r²SCAN with a full core hole run on InGaZnO₄ in a low-density amorphous state at 4.75 g/cm³, O atom (neighbours Ga at 1.79 Å (which has 4 O), Ga at 1.85 Å (4 O), In at 2.08 Å (6 O)), no defects, quench #7, broadening = 1 eV, energy calibrated to expt. ZnO peak (remark: not checked against measurements; a learned potential made the glass) finished: O K-edge absorption intensity at the top of peak 1 of 3 (as a cross section) = 0.98 Mb, O K-edge XANES peak height (absolute cross section, 2nd of 3 peaks) = 0.96 Mb, O K-edge XANES peak cross-section (peak 3 of 3) = 0.50 Mb
r²SCAN+rVV10//rev-vdW-DF2 run on the reaction Ir(hfac)* + H* → Ir* + Hhfac* on Ir(111), Hhfac: hexafluoroacetylacetone (enol), hfac: hexafluoroacetylacetonate (remark: this method puts whole depositions too far uphill) finished: Δ_rE for separately adsorbed species = 0.20 eV